Calculated properties

LC-ωPBE gives Ba4Ta2O9 (space group P63/m) (+2.4% uniaxial strain along [1-100], other dimensions held) a theoretical band gap of 10.88 eV.
HSE06 hybrid DFT predicts that cubic RbVBr<sub>6</sub> (space group No. 216) (+4.5% uniaxial strain along [001], other dimensions held) has a theoretical band gap of 1.35 eV.
DFT-LDA predicts that orthorhombic La<sub>2</sub>AlSi (space group No. 38) (-4.5% biaxial strain in the (010) plane) has a theoretical band gap of 0.00 eV.
CAM-B3LYP predicts that CoPSe (space group P213) has a theoretical band gap of 4.32 eV.